Computed values

the bond scission of adsorbed CHNH₂ that gives NH₂* and CH* on the Si-terminated (110) surface of Mo₅Si₃ was studied in r²SCAN+rVV10//rev-vdW-DF2 (remark: not checked against measurements), where its reaction energy E_rxn, non-interacting separate adsorbates equals -1.10 eV.

N₂O(ads) → NO(ads) + N(ads) on Mo(110) at a PhEt precoverage of 1.7 nm⁻² (1.75 nm² cell, PhEt: ethylbenzene) was studied in rev-vdW-DF2 (remark: not checked against measurements; it may split as it lands; the search may have missed a lower arrangement of the layer), where its reaction energy E_rxn, non-interacting separate adsorbates equals -2.14 eV.

Within r²SCAN+rVV10//rev-vdW-DF2, the reaction Al(CH3CH(CH2)CH3)(acac)* → Al(acac)* + CH3CH(CH2)CH3* on Al/Cu-terminated θ-CuAl2(101) (acac: acetylacetonate) (remark: this method puts whole depositions too far uphill) is found to have a reaction energy E_rxn, non-interacting separate adsorbates of 0.55 eV.

The etch step (*O)2Si(OH)2 + H2O(g) + H2O(g) → (*O)Si(OH)3 + *OH + H2O(g) (H2O breaking the Si-O back bond, with a second H2O as the proton's relay; once the site has reacted with 1 H2O) on amorphous Si2N2O with 1.7 NH2, 3.4 OH and 3.4 NH per nm² (at the Si that starts bonded to O at 1.61, O at 1.62, O at 1.64 and O at 1.65 Å, whose 1.65 Å bond breaks, 1.18 nm² cell) was studied in RPBE//r²SCAN+rVV10 (remark: not checked against measurements; its edge-sharing tetrahedra may be unusually reactive; one patch of a glass that a learned potential made; one site of one small amorphous model; the reference surface relaxed to a lower form; the surface is metastable, as it has a lower form), where its ΣE(isolated products) − ΣE(isolated reactants) equals -0.59 eV and its reaction energy before product desorption (relative to isolated reactants) equals -0.67 eV.

The etch step (*Si)Si(OH)3 + H2O2(g) → *Si(OH) + Si(OH)4(g) (H2O2 breaking the last Si-Si back bond; once the site has reacted with 2 H2O) on H-covered Si(110) with one adatom bound to each topmost Si (A_cell = 1.25 nm²) was studied in r²SCAN+rVV10 (remark: not checked against measurements; may include the relief of strain in an etched pit), where its ΣE(isolated products) − ΣE(isolated reactants) equals -6.64 eV, its reaction energy before product desorption (relative to isolated reactants) equals -7.31 eV and its desorption energy of the gas-phase product equals 0.67 eV.

CF₃CHO* → CF₃CO* + H* on Ir(111) precovered with 2.9 I/nm² (slab cell with a surface area of 1.03 nm²) was studied in optB88-vdW//rev-vdW-DF2 (remark: not checked against measurements), where its reaction energy E_rxn, non-interacting separate adsorbates equals -0.44 eV.

Within optB88-vdW//rev-vdW-DF2, N₂O* → N₂* + O* on acac-precovered Rh(111) (1.9 acac/nm²) (1.57 nm² cell, acac: acetylacetonate) (remark: not checked against measurements) is found to have a reaction energy E_rxn, non-interacting separate adsorbates of -2.53 eV.

Within r²SCAN+rVV10, the reaction Sb (adatom) + Si (top layer) → Sb (top layer) + Si (adatom) (an adatom's exchange into the top layer) on clean silicon (001) 2×1 surface under an equibiaxial in-plane strain of −1.5% (in-plane supercell area 2.29 nm²) (remark: not checked against measurements) is found to have a reaction energy of -0.34 eV.

Within r²SCAN+rVV10//rev-vdW-DF2, the reaction Ru(Cp)* + H* → Ru* + CpH* on Al/Ru-terminated RuAl(110) (remark: this method puts whole depositions too far uphill; the slab's lower magnetic state isn't used) is found to have a reaction energy E_rxn, non-interacting separate adsorbates of 1.42 eV.

Within HSE06-D3(BJ)//r²SCAN+rVV10, the reaction Pb (adatom) + Si (top layer) → Pb (top layer) + Si (adatom) (an adatom's exchange into the top layer) on clean Si₀.₇₅Ge₀.₂₅(001)-(2×1) surface, pseudomorphically strained to Si (−1.0% strain) (in-plane supercell area 2.36 nm²) (remark: not checked against measurements; one random arrangement of the alloy) is found to have a reaction energy of 0.39 eV.

Within r²SCAN+rVV10//rev-vdW-DF2, the reaction SiH₄* → SiH₃* + H* on Si-terminated NbSi₂(101̄2) precovered with 7.8 CH₃O per nm² (slab cell with a surface area of 1.53 nm²) (remark: not checked against measurements; the surface itself rearranges; an adsorbed state may be short-lived; it may split as it lands; the layer rearranges into a higher form than its reference, and a lower one may exist) is found to have a reaction energy E_rxn, non-interacting separate adsorbates of 0.02 eV.

the reaction Al(CH₃CH(CH₂)CH₃)Cl* → Al(CH₃CH(CH₂)CH₃)* + Cl* on Al-terminated D023-ZrAl₃(110) was studied in r²SCAN+rVV10//rev-vdW-DF2 (remark: this method puts whole depositions too far uphill), where its reaction energy E_rxn, non-interacting separate adsorbates equals 0.03 eV.

the reaction HI* → H* + I* on Mo/Si-terminated tetragonal MoSi₂(110) was studied in r²SCAN+rVV10//rev-vdW-DF2 (remark: not checked against measurements), where its reaction energy E_rxn, non-interacting separate adsorbates equals -1.22 eV.

RhF₄* dissociation to RhF₃* and F* on the Al/Rh-terminated RhAl(110) surface at a preadsorbed C coverage of 7.9 nm⁻² (slab cell with a surface area of 1.01 nm²) was studied in r²SCAN+rVV10//rev-vdW-DF2 (remark: this method puts whole depositions too far uphill; the surface itself rearranges; the layer rearranges into a lower form than its reference; a bond is so stretched that an adsorbate may be little more than its pieces; an adsorbed state may be short-lived; the layer rearranges into a higher form than its reference, and a lower one may exist; the layer has a lower arrangement that the search missed; may include a further rebuilding of the surface; the layer is metastable), where its reaction energy E_rxn, non-interacting separate adsorbates equals -1.86 eV.

The reaction Si-Si + H2S → Si-SH + H-Si of one molecule with one Si-Si bond in hydrogenated amorphous silicon, with 10% H (modelled as H12Si108) (mean over 3 typical bonds) was studied in PBE0-D3(BJ) on r²SCAN+rVV10 geometries (remark: the same calculation in r2SCAN+rVV10 missed its lab check on reaction energies; a learned potential made the glass; some cells of the glass have a lower form; many such bonds gave no path; at some sites the attacked bond doesn't fully break), where its product-state energy with the free molecule plus empty glass as the zero of energy (negative = more stable) equals 0.61 eV.

The ligand transfer Cl* + Zn(CH3)2 → CH3* + ZnCl(CH3), which hands CH3 to a top Cu atom (originally bonded to 3 Cl) on CuCl(110) (1.60 nm² slab cell) was studied in RPBE//r²SCAN+rVV10 (remark: not checked against measurements; the product has a lower form; the whole slab distorted, so it may not be the real surface), where its energy change of reaction, separated reactants to products after desorption equals 0.36 eV and its desorption energy (E_des) of the gas-phase product equals -0.06 eV.

the loss of one I atom from adsorbed CH₃CH₂I to the Ru(0001) surface, leaving C₂H₅* and I*, at an iodine precoverage of 4.9 atoms per nm² (slab cell with a surface area of 1.02 nm²) was studied in optB88-vdW//rev-vdW-DF2 (remark: not checked against measurements), where its reaction energy E_rxn, non-interacting separate adsorbates equals -0.59 eV.

the reaction Ti(CH3)2Cp2* + H* → Ti(CH3)Cp2* + CH4* on Si/Ti-terminated Ti5Si3(0001) was studied in r²SCAN+rVV10//rev-vdW-DF2 (remark: this method puts whole depositions too far uphill; run without spin, with rev-vdW-DF2's change with spin added; the program warned about an electronic state; an adsorbate's ring lies on the surface, and has nearly left its metal), where its reaction energy E_rxn, non-interacting separate adsorbates equals -1.12 eV.

Within r²SCAN+rVV10, the etch step (*Ge)2(*GeF)GeF + Cl(g) → (*Ge)2GeClF + *GeF• (Cl• breaking the Ge-Ge dimer bond) on dimer-reconstructed Ge(100)-(2×1) surface with each dimer atom capped by one F (1.28 nm² slab cell) (remark: not checked against measurements; without the halogen atom's spin-orbit coupling) is found to have a reaction energy referenced to the separated reactants of -2.55 eV.

SiH₂I₂* → SiHI₂* + H* on Ni-precovered, Si-terminated NiSi₂(111) (15.6 Ni/nm²) (slab cell with a surface area of 1.15 nm²) was studied in RPBE//rev-vdW-DF2 (remark: not checked against measurements; an adsorbed state may be short-lived; it may split as it lands), where its reaction energy E_rxn, non-interacting separate adsorbates equals -0.07 eV.

Within rev-vdW-DF2, the step in which adsorbed CCHCHCHO and adsorbed O react to give adsorbed CCHCHCO and adsorbed OH on Pt(111) (remark: not checked against measurements) is found to have a reaction energy E_rxn, non-interacting separate adsorbates of -0.43 eV.

the reaction Ni(tmeda)(CH3)Cl* + H* → Ni(tmeda)Cl* + CH4* on Al-terminated Ni2Al3(10-11) (tmeda: tetramethylethylenediamine) was studied in rev-vdW-DF2 (remark: this method puts whole depositions too far uphill; a bond is so stretched that an adsorbate may be little more than its pieces), where its reaction energy E_rxn, non-interacting separate adsorbates equals -0.35 eV.

Within optB88-vdW//rev-vdW-DF2, the reaction Hf(N(CH3)2)2(NH2)(Cp)* → Hf(N(CH3)2)(NH2)(Cp)* + N(CH3)2* on Hf/N-terminated HfN(100) (remark: this method puts whole depositions too far uphill) is found to have a reaction energy E_rxn, non-interacting separate adsorbates of -0.19 eV.

Within rev-vdW-DF2//r²SCAN+rVV10, the reaction O-H* + CoCp2 → O-Co(C5H5)* + CpH (first ligand exchange) on monoclinic HfO₂(1̄11) with hydroxyl coverages of 2.3 OH/nm² (terminal) and 2.3 OH/nm² (bridging) (in-plane supercell area 1.31 nm²) (remark: not checked against measurements; its electronic state is in doubt) is found to have an energy change on going from the separated reactants to the separated products of 0.72 eV and an E_des of the gaseous product of 0.62 eV.